compound & symmetry & method & density [g/cm³] & energy above competing phases [meV/atom] & cohesive energy [eV/atom] & states at Fermi level [per eV per atom] \\
\hline
GdHfRh2 & P4/mmm, No. 123 & DFT (r2SCAN) & 11.97 & 7 & 6.19 & 0.68 \\